First-principles data

| Crystal | Space group | Functional | Electronic density of states near the Fermi level (within about 0.4 eV) [states/eV per atom] |
|---|---|---|---|
| Zr3Mo3N4 | R32 | HSE06 | 0.371 |